Computed values

Formula, Symmetry, System, Functional, Remark, Result, experiment
Cu₅BaP₃, Cmcm, H in an interstitial position, DFT (r2SCAN), in a cell of 36 atoms, binding energy for single-H insertion -0.52 eV; volume change on inserting one H atom 7.0 Å^3, -
ZrSiSe (zirconium silicon selenide), P4/nmm, -, DFT (r2SCAN), -, bulk modulus B 80 GPa, "bulk modulus 80 GPa (tetragonal P4/nmm, 298 K, Birch-Murnaghan fit, B0' = 16, high-pressure synchrotron XRD)"
CdMnSb, P4/nmm, -, DFT (r2SCAN), -, mass per unit volume 7.24 g/cm3; energy relative to competing phases 39 meV/atom; atomisation energy per atom 2.40 eV atom⁻¹; electronic density of states at the Fermi level N(E_F) 0.40 per eV per atom, -
SnZnAsP, I2₁2₁2₁, -, HSE06 with spin-orbit coupling, -, calculated electronic band gap 1.07 eV, -